Calculated properties

crystal  symmetry  theory  density [g cm⁻³]  ⟨d_NN⟩ [Å]  a-axis length [Å]  c-axis length [Å]  Ta–neighbour distance averaged over the 3 closest atoms [Å]  measured
ilmenite-type lithium metatantalate  R-3  DFT-PBE  6.781  1.973  5.258  14.48  1.926  LiTaO3 (trigonal, R3c): density 7.451 g/cm³ (293 K)